We ran LAK on r2SCAN geometries on an In atom (neighbours O at 2.09, 2.11, 2.14, 2.20, 2.23 and 2.37 Å; nearest metal In at 3.02 Å; 4.89 Å from the defect) at an O vacancy (charge +1; the missing O was bonded to 1 Ga and 2 Zn; nearest metals Zn at 1.8 Å, Zn at 2.6 Å, Ga at 3.5 Å, Zn at 3.6 Å and Zn at 3.6 Å) in non-crystalline InGaZnO4 (remark: not checked against measurements; a learned potential made the glass; it may ionize in a larger cell; the isotropic part lacks core polarization; this form is never the stable one in HSE06) and found that its isotropic hyperfine interaction with the indium-115 nucleus is 28.8 MHz, its A_min(¹¹⁵In) (hyperfine principal value of smallest magnitude) is 27.4 MHz, its principal value of A(¹¹⁵In) with the second-largest magnitude is 27.7 MHz and its ¹¹⁵In A-tensor principal value (largest by absolute value) is 31.2 MHz.